Computed values

- vanadium dioxide (VO2) (#14): DFT-PBEsol DOS within ~0.4 eV of E_F 0.425 states/eV per atom, DOS spin polarization near E_F 85.36 %, largest on-site spin moment 0.812 μB
- MoSn4S10 (#164), at a pressure of 6 GPa: vdW-DF-cx (remark: doubtful: the average over energy may be far from the value at the Fermi level itself, and can even change the other way) DOS within ~0.4 eV of E_F 0.182 states/eV per atom
- W4Mo3N7 (#187), (11-20) in-plane biaxial strain of +1.2%: DFT-PBEsol DOS within ~0.4 eV of E_F 0.549 states/eV per atom, total energy per atom referenced to zero strain 6.992 meV atom⁻¹, mean in-plane stress (negative in compression) 9.246 GPa
- CoNi2B3 (#63): DFT-PBEsol DOS within ~0.4 eV of E_F 0.411 states/eV per atom, energy per atom referenced to the Amm2 atomic arrangement 0.711 meV atom⁻¹
- Hf2TaNi2Si3 (Cm), -2.4% biaxial strain in the (001) plane: TPSS DOS within ~0.4 eV of E_F 0.419 states/eV per atom
- TiWSn4 (Fdd2), +3% biaxial strain in the (001) plane: DFT-PBE DOS within ~0.4 eV of E_F 0.634 states/eV per atom, total energy per atom referenced to zero strain 21.93 meV atom⁻¹, mean in-plane stress (negative in compression) 4.962 GPa
- WMo2N3 (#164), (0001) in-plane biaxial strain of +1.6%: vdW-DF-cx DOS within ~0.4 eV of E_F 0.469 states/eV per atom
- Nb4Pt3P8 (#115), at the lattice parameters of Nb4Ni3P8: BLYP DOS within ~0.4 eV of E_F 0.418 states/eV per atom